DFT results

evGW0@r²SCAN run on Y2InGaAl3As7 (space group Cm) finished: theoretical bandgap energy = 1.8 eV
HSE06 run on CoPtF6 (space group P-31c) finished: theoretical bandgap energy = 3.1 eV